Simulation summary

r2SCAN predicts that the ScNiP(112) surface [Pnma] (no spin) has a work function φ of 3.86 eV.
PBEsol predicts that the (111) surface of Au2HfIn [Fm-3m] has a work function φ of 4.67 eV.
r2SCAN gives the Y5Ag2Bi(001) surface [I4/mcm] a work function φ of 3.57 eV.
r2SCAN predicts that the ThMnCo4(041) surface [Cmmm] has a work function φ of 3.83 eV.
r²SCAN+rVV10 predicts that the (10-17) surface of Nd2N [R-3m] has a work function φ of 2.82 eV.
r2SCAN gives the TiCo3Ga2(10-12) surface [P-3m1] a work function φ of 3.69 eV.
r2SCAN gives the Sc3Te2Se2(101) surface [C2/m] a work function φ of 3.87 eV.
r2SCAN gives the (010) surface of Mg2Ni2Ga [C2/c] (no spin) a work function φ of 4.09 eV.